1. Zr2S (zirconium sulfide) [P6_3/mmc, no. 194]: r²SCAN ΔEf -1.23 eV atom⁻¹
2. RbMgAsO4·6H2O [Pmn21]: HSE06+D3 theoretical Eg^dir 6.37 eV, theoretical band gap with SOC 6.34 eV, ρ 2.45 g/cm³, E_compound − E_competing phases -8 meV/atom
3. Mg-Ir compound Mg3Ir [P6_3/mmc, no. 194]: r²SCAN ρ 5.98 g/cm³, E_compound − E_competing phases 16 meV/atom, cohesive energy per atom 3.40 eV atom⁻¹, D(EF) 0.35 per eV per atom
4. Ta2SiAs3 [P-4m2, no. 115]: r²SCAN shear elastic modulus 85 GPa, Young's modulus 217 GPa
5. Sn3TeS2 [P-3m1]: vdW-DF3-opt2 ΔEf -0.41 eV atom⁻¹
6. ordered Mg0.2Hg0.8S [I-4m2, no. 119]: r2SCAN+rVV10 ρ 6.57 g/cm³, E_compound − E_competing phases 50 meV/atom, cohesive energy per atom 2.50 eV atom⁻¹
7. (102) stannite-type Cu2HgGeTe4 surface: the study of adsorption in HSE06+D4 (starting from r2SCAN's structures) (remark: at this coverage) E_ads(H) from HSE06+D4 -0.15 eV
8. Ba5SnMo4O18 (barium tin molybdenum oxide) [C2, no. 5]: HSE volume 15.4 Å³/atom
9. Pr-Ni-Ru compound Pr2NiRu [P2_1/m, no. 11]: r²SCAN shear elastic modulus 20 GPa, Young's modulus 55 GPa
10. Sr-Ni-Sn compound SrNi4Sn2 [I4/mcm, no. 140]: r²SCAN ΔEf -0.28 eV atom⁻¹
11. (310) orthorhombic Bi2SiO5 surface [Cmc2_1, no. 36]: the study of adsorption in HSE06+D4 (starting from r2SCAN's structures) E_ads of CO (HSE06+D4) -0.26 eV
12. CsDyS2 (cesium dysprosium sulfide) [P6_3/mmc, no. 194]: optB86b-vdW ΔEf -1.99 eV atom⁻¹